Computed values

a-InGaZnO4 at a low density of 5.24 g/cm³, O atom (bonded to 1 Ga and 2 Zn at 1.83 to 2.01 Å), non-defective cell, melt-quench realization 5 | HSE06 on r²SCAN geometries (remark: such values missed their lab check; a learned potential made the glass) | C_Q (e²qQ/h) of ¹⁷O -4.74 MHz